{"formula": "clean (0001) face of Al₂O₃ in the alpha phase", "case": "surface Al atom (bonded to 5 O; 1.5 Å below the adsorbate-free surface's top heavy atom) beside reacted SiHMe3 (split into C2H7Si (on Al and O) and CH3 (on Al)), coverage = 0.73/nm2", "xc": "PBEsol ΔSCF on r2SCAN+rVV10 geometries", "remark": "its lab check passed, but had no case like this; its calibration, in a metal, may not carry over; other products may be lower", "Al 2p3/2 core ionization energy (relative to the vacuum level of the surface with no adsorbate, calibrated using one experimental peak) [eV]": 78.76}